Computed values

Within r2SCAN, SrZnUO5 in C2/c is found to have an E_hull of 65 meV per atom, an atomisation energy per atom of 5.80 eV per atom, a crystallographic density Dx of 6.33 g cm⁻³ and a formation energy with SOC of -2.966 eV per atom.